rev-vdW-DF2 predicts that an ordered monolayer of the alcohol C10H5F17O (R-OH → RO* + ½ H2, R = 1H,1H,2H,2H-perfluorodecyl) on bare (111)-oriented nickel surface (1-molecule cell, 2.4 molecules/nm²) (remark: this kind of calculation missed its lab check; such tilts were far too large) has a chain tilt angle from the surface normal of 54 degrees.